Simulation summary

## amorphous form of InGaZnO4, O atom (bonded to 2 Ga and 2 Zn; to 1 Ga and 2 Zn without the defect; 2.93 Å from the defect) at an O vacancy (charge +2; the missing O was bonded to 2 Ga and 1 Zn; nearest metals Zn at 1.8 Å, Ga at 2.2 Å, Ga at 2.3 Å, Zn at 2.9 Å and Zn at 3.4 Å)
LAK on r2SCAN geometries results
remark: such values missed their lab check; a learned potential made the glass
C_Q (e²qQ/h) of ¹⁷O: -2.59 MHz